Calculated properties

BaHfCl6 (C2/c) by r2SCAN+rVV10 -> me* at 2° from c 1.8 m_e, conduction-band effective mass along b 3.3 m_e, effective mass of conduction electrons along a direction inclined 2° to the reciprocal lattice vector a* 48 m_e
RbAuThS3 (Cmcm) by r2SCAN+rVV10 -> a-axis electron effective mass 0.45 m_e, electron effective mass along [001] 0.48 m_e, conduction-band effective mass along b 0.58 m_e
HgCdIn2I4 (C2/m) by r2SCAN+rVV10 -> me* at 4° from a 0.38 m_e, conduction-band effective mass along b 0.56 m_e, me* at 4° from the ab-plane normal 0.99 m_e
K3SrNi2F9 (P-3m1) by r2SCAN+U -> in-plane (ab) electron effective mass 16 m_e